crystal, space group, system, method, remark, result
Rh(CH₂CHCH₂)(CO)₂* → Rh(CH₂CHCH)(CO)₂* + H* on Rh(211) precovered with 1.9 CH₂CHCH₂/nm², -, periodic surface cell of 1.07 square nanometres, optB88-vdW//rev-vdW-DF2, the same calculation in rev-vdW-DF2 missed its lab check on clean surfaces' barriers, "energy of the transition state relative to the gas-phase reactant -3.12 eV; energy of the transition state less that on the clean surface, both relative to the gas 0.64 eV"
Si₃H₈* → SiH₃SiH₂SiH₂* + H* on Ni/Si-terminated NiSi(111) with 1.9 acac per nm², -, "1.54 nm² cell, acac: acetylacetonate", optB88-vdW//rev-vdW-DF2, not checked against measurements; an adsorbed state may be short-lived, reaction energy (each species adsorbed separately) -1.02 eV
a free-standing (011) film of 8 cation layers cut from monoclinic (P21/c) Hf0.5Zr0.5O2, -, "Hf and Zr in alternate planes, with 1 × (3 O replaced by 2 N) on each face per 38 Å² cell", r2SCAN+rVV10, not checked against measurements, spacing between cation layers 1 and 2 (counted from the face with the higher vacuum level) 1.375 Å; spacing between cation layers 2 and 3 (counted from the face with the higher vacuum level) 2.134 Å; spacing between cation layers 3 and 4 (counted from the face with the higher vacuum level) 1.536 Å; spacing between cation layers 4 and 5 (counted from the face with the higher vacuum level) 2.154 Å; spacing between cation layers 5 and 6 (counted from the face with the higher vacuum level) 1.539 Å; spacing between cation layers 6 and 7 (counted from the face with the higher vacuum level) 2.127 Å
"Si(100)-(2×1), with one H on each dimer atom", -, "etch step (*Si)2(*SiH)Si(NH2) + HCl(g) → (*Si)2SiCl(NH2) + *SiH2 (HCl breaking the Si-Si dimer bond), 1.18 nm² cell", transition-state theory on RPBE//r2SCAN+rVV10, r2SCAN+rVV10 missed its lab check on barriers; a higher saddle may lie on the way, "log10 of the rate of crossing the barrier in s⁻¹ (from the gas at 1 Torr, per free site, 25 °C) -18.0; log10 of the rate of crossing the barrier in s⁻¹ (from the gas at 1 Torr, per free site, 250 °C) -9.2; log10 of the rate of crossing the barrier in s⁻¹ (from the gas at 1 Torr, per free site, 600 °C) -4.4"
h-BN, #194, "Be-C pair (BeB–CB), at the experimental lattice constant, q = 0, point group Cs", DFT-HSE06, -, bond length C-N (the shortest at the defect) 1.322 Å
TaN, #187, "free-standing wire, 1.56 nm across and running along [21̄1̄0],, 52 atoms/cell, cell formula Ta₂₆N₂₆", PBEsol on rescaled r2SCAN geometries, this method missed its lab check on elements' work functions, work function 4.54 eV
GaN, -, "Cd-S pair (CdGa–SN), charge 0, Cs symmetry, local vibrational mode: the 2nd highest of 3, in a phonon gap", RPBE at r2SCAN's lattice, "its lab check passed, but had no case like this", harmonic wavenumber 416 cm-1
low-density non-crystalline InGaZnO₄ (mass density 4.75 g/cm³), -, "O atom (neighbours Zn at 2.01 Å (which has 4 O), Ga at 2.02 Å (3 O), In at 2.21 Å (5 O), In at 2.21 Å (4 O); 2.51 Å from the defect) at an O vacancy (charge 0; the missing O was bonded to 2 In and 1 Ga; nearest metals Ga at 1.4 Å, In at 1.7 Å, In at 2.3 Å, Ga at 3.3 Å and Zn at 3.8 Å), spectral broadening 1 eV, measured ZnO peak used as the energy calibration standard", r2SCAN with a full core hole, such values missed their lab check; a learned potential made the glass, onset of the O K-edge absorption (where the cross-section reaches 0.25 Mb) 531.19 eV; centroid of the O K-edge absorption (over 528 to 548 eV) 538.22 eV; peak energy of the O K-edge absorption (1st of 5 peaks) 535.0 eV; peak energy of the O K-edge absorption (2nd of 5 peaks) 536.7 eV; peak energy of the O K-edge absorption (3rd of 5 peaks) 539.6 eV; peak energy of the O K-edge absorption (4th of 5 peaks) 541.9 eV
α-cristobalite SiO2(101) with 4.9 single silanols per nm², -, "etch step (*NH)SiF(CH3)2 + HF(g) + NH3(g) → *NH2 + NH3(g) + SiF2(CH3)2(g) (HF breaking the last Si-N back bond, with NH3 as the proton's relay), 1.63 nm² cell", rev-vdW-DF2//r2SCAN+rVV10, not checked against measurements, "reaction energy (from the separated reactants to the separated products) -0.57 eV; reaction energy (from the separated reactants to the adsorbed products, before desorption) -1.21 eV; desorption energy of both gaseous products 0.64 eV"
"F-transfer step from adsorbed SiH₂F to the Pt(111) surface, SiH₂F* → SiH₂* + F*", -, -, rev-vdW-DF2, "this method missed its lab check; only an estimate, as no saddle converged; further bonds break past the saddle; the top lies below the separated reactants or products", activation barrier from the adsorbed reactant 0.73 eV
silylation channel of the gas-phase NiCl₂ + SiH₂Cl₂ reaction leading to Ni(SiHCl₂)Cl + HCl, -, -, transition-state theory with Eckart tunneling on ωB97M-V//ωB97X-D3(BJ) (ωB97X-V for some structures), "not checked against measurements; needs a change of spin, so may be far slower; another path, which needs no crossing of spins, may set the rate", "log10 of the rate constant in cm³ molecule⁻¹ s⁻¹ (100 °C, singlet path, high-pressure limit) -25.0; log10 of the rate constant in cm³ molecule⁻¹ s⁻¹ (200 °C, singlet path, high-pressure limit) -22.5; log10 of the rate constant in cm³ molecule⁻¹ s⁻¹ (300 °C, singlet path, high-pressure limit) -20.9; log10 of the rate constant in cm³ molecule⁻¹ s⁻¹ (400 °C, singlet path, high-pressure limit) -19.7"
amorphous Si3N4 with 4.3 NH2 and 4.3 NH per nm², -, "etch step (*N)2SiF2 + HF(g) → (*N)SiF3 + *NH (HF breaking the Si-N back bond, with a neighbouring group of the surface as the proton's relay; once the site has reacted with 1 HF), at the Si that starts bonded to F at 1.59, F at 1.61, N at 1.73 and N at 1.75 Å, whose 1.73 Å bond breaks, 1.16 nm² cell", r2SCAN+rVV10, "one patch of a glass that a learned potential made; one site of one small amorphous model; the surface is metastable, as it has a lower form", zero-point correction to the transition-state energy (relative to the separated reactants) 0.04 eV
amorphous ternary oxide containing indium and zinc in a mole ratio of 2 to 1, -, "In atom (bonded to 6 O; 2.81 Å from the defect) at an O vacancy holding two H (charge +2; as one H on metal and a hydroxyl; the missing O was bonded to 1 In and 2 Zn; nearest metals Zn at 1.7 Å, In at 2.1 Å, Zn at 2.5 Å, In at 3.4 Å and In at 3.5 Å)", DFT-r2SCAN, "such values missed their lab check, which had only other elements; a learned potential made the glass", quadrupole coupling C_Q of ¹¹⁵In 169 MHz; field-gradient asymmetry η 0.75
rutile SnO₂, #136, "Ir substitutional on Sn (IrSn), charge +1, spin 1, about D2h symmetry, nucleus: Sn with 6 O at 2.06 to 2.07 Å, 4.77 Å from the atom with the most spin, mean of 4 alike", DFT-HSE06, the isotropic part lacks core polarization, principal ¹¹⁹Sn hyperfine value (smallest in size) 1.67 MHz; principal ¹¹⁹Sn hyperfine value (middle in size) 2.33 MHz; principal ¹¹⁹Sn hyperfine value (largest in size) 2.40 MHz
HfO2, P42/nmc, Co on Hf's site, r2SCAN with HSE06 band edges, such peaks were too low in GaN; this method missed its lab check on levels, emission peak if radiative (electron capture at charge -1) 2.90 eV
surface reaction SiH₃Cl_ad → SiH₂Cl_ad + H_ad on Si-terminated CoSi₂(111) in the presence of 5.4 coadsorbed Co per nm², -, periodic surface cell of 1.12 square nanometres, r2SCAN+rVV10//rev-vdW-DF2, not checked against measurements; may include the slab's own magnetism; an adsorbed state may be short-lived; it may split as it lands, reaction energy (each species adsorbed separately) -0.55 eV
MoOF₄* → MoF₄* + O* on Mo(110) precovered with 3.6 C₂H₅/nm², -, periodic surface cell of 1.12 square nanometres, rev-vdW-DF2, "this method missed its lab check on clean surfaces' barriers; the layer rearranges into a higher form than its reference, and a lower one may exist; it may split as it lands", activation barrier from the adsorbed reactant 0.20 eV
zinc-blende ZnS, -, "interstitial W (Wᵢ), Δμ_i = 0 for all elements, relative to the elemental phases", rev-vdW-DF2 with HSE06 band edges, a lower state may be missing; not checked against measurements, formation energy with Fermi level in mid gap 5.85 eV; most stable charge with Fermi level in mid gap 1 e
the first transition state in the aqueous cleavage of the Si-N bond of Si(NHSiH3)2F-NHSiH3 (a cluster model of silicon nitride) by water (helped by acetic acid), -, "3 further explicit waters, etchant at 1 mol/L, associative path; at this point: Si-O forms", ωB97M-V/SMD//B3LYP-D4, -, Si-N Wiberg bond order (bond to the leaving group) 0.73; intrinsic atomic orbital charge on the central Si 1.83 e; intrinsic atomic orbital charge on the leaving N -1.16 e; Si-O Wiberg bond order (forming bond) 0.10
a free-standing (101) film of 6 cation layers cut from tetragonal (P42/nmc) ZrO2, -, "indexed on a 3.6 × 3.6 × 5.2 Å cell, with 2 H2O taken up on each face, doped with 1 Ti for Zr per 45 Å² cell, dopants in the second cation layer", LDA on r2SCAN+rVV10 geometries, not checked against measurements, solution energy (taking up rutile TiO2 and giving off monoclinic ZrO2) -0.262 eV per Ti
an extra P atom in amorphous Ta50N32O18, -, "relaxed from the largest voids, mean over sites", DFT-r2SCAN, this method missed its lab check; a learned potential made the glass; a lower path may be missing; the glass settled further at some sites; single hops understate the barrier to diffusion, barrier of the easiest single hop 1.77 eV; solution energy at the easiest hop's saddle (against bulk P) 0.89 eV
polar orthorhombic (Pca21) Hf0.5Zr0.5O2 with Y on 6.25% of the cation sites and P on 6.25% of the cation sites, -, "stress-free, one quasi-random Hf14Zr14Y2P2O64 cell", DFT-PBEsol, not checked against measurements, Hill bulk modulus 179 GPa; Hill shear modulus 82 GPa
rhombohedral YOF, #166, Br substitutional on O (BrO), DFT-HSE06, the carriers may be the host's own; a charge may not be stable; the host's gap may be too narrow; this method missed its lab check, transition level above valence band (0/-1) 5.94 eV; transition level below conduction band (0/-1) 0.70 eV
CaF₂ surface with (111) orientation, -, "reaction Ca* + 2 F* + HI(g) → Ca vacancy + CaFI(g) + HF(g) at a top Ca atom (originally bonded to 7 F), in-plane supercell area: 1.52 nm2", HSE06-D3(BJ)//r2SCAN+rVV10, r2SCAN+rVV10 missed its lab check on which materials etch, overall reaction energy per atom removed 5.97 eV